| Formula | Functional | Binding energy [eV] | Log10 of the threshold drift in mV | Log10 of the gate leakage in A/cm² | Log10 of the telegraph noise in µV |
|---|---|---|---|---|---|
| F (CN = 3) in HfO₂ (t = 3 nm) on a SiO₂ IL (tIL = 1.45 nm, dipole = +0.25 V) | VASP (PBEsol, Makov-Payne) | 0.000 | -0.546 | -4.51 | 2.23 |